{"formula": "CoNiGeSi", "sg": "P21, #4", "case": "(100) face, 4.6 Å film", "xc": "SevenNet-0 (machine-learned potential)", "surface formation energy [J/m²]": 0.94}
{"formula": "Na4BaS2I2", "sg": "P4/mmm, #123", "xc": "DFT (PBEsol)", "cell parameter a [Å]": 5.095, "unit cell dimension c [Å]": 11.66}